LAK on r²SCAN geometries run on amorphous In-Ga-Zn-O (In:Ga:Zn = 2:3:1), In atom (bonded to 6 O; 3.57 Å from the defect) at an O vacancy (charge +2; the missing O was bonded to 1 In and 2 Ga; nearest metals Ga at 1.9 Å, In at 2.0 Å, Ga at 2.2 Å, In at 2.9 Å and Ga at 3.6 Å) (remark: such values missed their lab check, which had only other elements; a learned potential made the glass; includes a lasting rearrangement of the glass) finished: ¹¹⁵In nuclear quadrupole coupling constant (C_Q) = 44 MHz
r2SCAN run on amorphous In-Ga-Zn-O (In:Ga:Zn = 10:1:1), In atom (bonded to 5 O; 3.96 Å from the defect) at an O vacancy (charge 0; the missing O was bonded to 3 In and 1 Zn; nearest metals In at 2.1 Å, In at 2.1 Å, Zn at 2.6 Å, In at 2.9 Å and Zn at 3.7 Å) (remark: such values missed their lab check, which had only other elements; a learned potential made the glass) finished: ¹¹⁵In nuclear quadrupole coupling constant (C_Q) = 198 MHz, η (EFG) = 0.79
HSE06 on r²SCAN geometries run on a-In-Ga-O (cation ratio In:Ga = 2:1), In atom (bonded to 6 O; 3.57 Å from the defect) at an O vacancy (charge 0; the missing O was bonded to 4 In; nearest metals In at 1.6 Å, In at 2.2 Å, In at 2.2 Å, In at 2.6 Å and In at 3.6 Å) (remark: such values missed their lab check, which had only other elements; a learned potential made the glass) finished: ¹¹⁵In nuclear quadrupole coupling constant (C_Q) = -156 MHz
r2SCAN run on a-In-Ga-O (cation ratio In:Ga = 1:2), In atom (bonded to 7 O; 2.95 Å from the defect) at interstitial H (charge -1; as H on metal; nearest metals Ga at 1.5 Å, Ga at 1.9 Å, Ga at 2.8 Å, In at 3.0 Å and Ga at 3.1 Å) (remark: such values missed their lab check, which had only other elements; a learned potential made the glass; usually not the lowest form at this charge) finished: ¹¹⁵In nuclear quadrupole coupling constant (C_Q) = -88 MHz, η (EFG) = 0.53